amorphous InGaZnO$_4$ quenched at 3 K/ps, Ga atom (bonded to 4 O; 3.98 Å from the defect) at an O vacancy (charge 0; the missing O was bonded to 2 Ga and 1 Zn; nearest metals Ga at 1.4 Å, Zn at 1.4 Å, Ga at 2.1 Å, Zn at 3.5 Å and Zn at 3.6 Å)
functional: r2SCAN meta-GGA
remark: not checked against measurements; a learned potential made the glass; with the core hole its sign may differ
initial-state Ga 1s binding-energy shift (relative to its element's mean in the defect-free film): -0.11 eV
initial-state Ga 1s binding-energy shift (relative to the same atom without the defect): 0.01 eV